First-principles data

NiAs-type CrTe (P63/mmc), (11-20) surface, 4.0 Å film by GGA-PBEsol => largest spin moment on one atom 3.573 μB
(100)-oriented tetragonal GdCuAs₂ surface (P4/nmm, no. 129), 7.9 Å film by GGA-PBE => largest spin moment on one atom 6.907 μB
(100)-oriented tetragonal LiMnAsO₄ surface (I-4, no. 82), 10.0 Å film by GGA-PBE => largest spin moment on one atom 4.420 μB
(11-20)-oriented rhombohedral NaCoOTe surface (R3m, no. 160), 4.9 Å film by r²SCAN (remark: doubtful: the cells may differ in a second way, such as a distortion that only some of them made, so their differences needn't come from the stated change) => largest spin moment on one atom 2.476 μB
tetragonal WO₃ (P4/ncc, no. 130), substitutional nitrogen on the oxygen site (N(O)) (next to 1 W), 8.33% N by r²SCAN (remark: doubtful) => largest spin moment on one atom 0.507 μB
(001)-oriented orthorhombic VO₂ surface (Pnma, no. 62), 12.6 Å film by GGA-PBEsol => largest spin moment on one atom 1.124 μB
monoclinic VSn₄S₅Se₅ (Cm, no. 8) by vdW-DF-cx => largest spin moment on one atom 1.126 μB
MgGeN2 (P3m1), neutral Ge-on-Mg antisite, 36-atom cell by r²SCAN+D3(BJ) => largest spin moment on one atom 0.000 μB
tetragonal CePrH₆ (P4/mmm, no. 123) by r²SCAN => largest spin moment on one atom 2.088 μB
MnNi2TiO6 (R3) by GGA-PBEsol => largest spin moment on one atom 2.359 μB
KNa2AuO2 (Pnnm), neutral K vacancy, 24-atom cell by PW91 => largest spin moment on one atom 0.143 μB
(110)-oriented cubic TiCo surface (Pm-3m, no. 221), 12.5 Å film by DFT-LDA => largest spin moment on one atom 0.002 μB
cubic CsAlO₂ (Fd-3m, no. 227), substitutional nitrogen on the oxygen site (N(O)), 1 in 16 by DFT-LDA (remark: doubtful) => largest spin moment on one atom 0.256 μB
orthorhombic MgMn₃F₈ (Immm, no. 71) by r²SCAN => largest spin moment on one atom 4.621 μB
Y4Sc8In4CN15 (Fmm2) by GGA-PBE (remark: doubtful) => largest spin moment on one atom 0.140 μB
rhombohedral Ge₂MoCrTe₆ (R3, no. 146), ultrathin sheet, 1 layer by PBE+D3(BJ) => largest spin moment on one atom 2.874 μB